First-principles data

With WC, we obtain for tetragonal HfRhCuSi$_2$ (I$\bar{4}$m2) a density of states within about 0.2 eV of the Fermi level of 0.452 states/eV per atom.
With HSE06, we obtain for Y3O (P6322) a calculated band gap of 0.0 eV.
With PBEsol, we obtain for Sr3Al2As3P (C2) (+1.2% uniaxial strain along [100]) a volume of 26 Å³ per atom.
Calculations on Ca3BeN2O (P4/mmm) with PBEsol yield a mean electron mass of 0.35 electron masses.